Simulation summary

crystal & case & functional & remark & workfunction [eV] \\
\hline
HfVSe4 & two-dimensional structure & GGA-PBE & doubtful & 5.14 \\